First-principles data

Calculations on V3CrTe6 (#148) with PET-OMat-S (machine-learned potential) yield a bulk modulus of 47 GPa.
Calculations on Hg4Te3Se (P-43m) with Stillinger-Weber (force field) yield a bulk modulus of 44 GPa.
With PET-MAD-S 1.6 (machine-learned potential), we obtain for Ga2AlPAs2 (#6) a bulk modulus of 69 GPa.
Calculations on MgCd4ZnSe3S3 (#6) with MACE-MPA-0 (machine-learned potential) yield a bulk modulus of 47 GPa.
Calculations on HfTi2Nb3CN5 (Cm) with MACE-MPA-0 (machine-learned potential) yield a bulk modulus of 261 GPa.
Calculations on ordered CdTe0.75Se0.25 (#215) with revPBE+D3(BJ) yield a bulk modulus of 45 GPa.
Calculations on Zr2AlP (Pmn21) with PET-MAD-S 1.6 (machine-learned potential) yield a bulk modulus of 127 GPa.
With Stillinger-Weber (force field), we obtain for Cd3Zn2Se4Te (#8) a bulk modulus of 58 GPa.
With MACE-MPA-0+D3(BJ) (machine-learned potential), we obtain for ordered Mg0.5Cd0.5Cl2 (#12) a bulk modulus of 25 GPa.
Calculations on TaNbN (#1) with PET-MAD-S 1.6 (machine-learned potential) yield a bulk modulus of 230 GPa.
With PBEsol, we obtain for Ga3Al3As4P2 (#1) a bulk modulus of 76 GPa.
Calculations on Ta3Al2SiC5 (#1) with MACE-MPA-0 (machine-learned potential) yield a bulk modulus of 169 GPa.
With MACE-MPA-0 (machine-learned potential), we obtain for AlIn5N6 (P31m) a bulk modulus of 123 GPa.
With PET-OMAD-S (machine-learned potential), we obtain for In2Ga4P2Sb3As (#1) a bulk modulus of 55 GPa.
Calculations on K2Na5AgSe4 (#8) with SevenNet-0 (machine-learned potential) yield a bulk modulus of 22 GPa.
Calculations on AgCuAl (#12) with EAM (force field) (remark: doubtful: it relaxed to a cell whose proportions differ from the given one's by over 8%) yield a bulk modulus of 122 GPa.
With PET-OMAD-S (machine-learned potential), we obtain for ordered NbAs0.75P0.25 (#8) a bulk modulus of 161 GPa.
With PET-MAD-S 1.6+D3(BJ) (machine-learned potential), we obtain for gallium phosphide a bulk modulus of 81 GPa. Experimentally, it has a bulk modulus of 88.7 GPa (zincblende).
Calculations on Bi2Sb2Se3Te3 (C2/m) with PET-MAD-S 1.6+D3(BJ) (machine-learned potential) yield a bulk modulus of 33 GPa.
With MACE-MPA-0 (machine-learned potential), we obtain for ZnCdAl4O8 (#216) a bulk modulus of 175 GPa.
With PET-MAD-S 1.6 (machine-learned potential), we obtain for K2Na2Pb2PN3 (#42) a bulk modulus of 33 GPa.
Calculations on L12 Ag3Au with LDA yield a bulk modulus of 152 GPa.
Calculations on CoCu (#164) with MEAM (force field) yield a bulk modulus of 177 GPa.
With rev-vdW-DF2, we obtain for Mo4SSeTe6 (Pm) a bulk modulus of 41 GPa.